Calculations on a shorted capacitor of polar (Pca21) Hf0.5Zr0.5O2 (001) between W(110) electrodes (8 cation planes thick, ordered alloy, bcc W strained to fit the film, abrupt single-domain model, polarization counted from cubic fluorite, with 1 O added for each outermost cation at its top interface, polarized toward the top interface, planes counted from the interface that the polarization points away from) with r2SCAN+rVV10 (remark: not checked against measurements) yield an average Bader charge of the cations in cation plane 7 of 2.67 e and an average Bader charge of the cations in cation plane 8 of 2.58 e.